First-principles data

At the LDA level, the HfGeTe₄(110) surface in Cmc2₁ (film thickness 3.8 Å) shows an ionization potential (IP) of 5.23 eV.
At the GGA-PBE level, the (001) surface of Mg2ZnO3 in Immm (9.1 Å film) shows an ionization potential (IP) of 4.41 eV.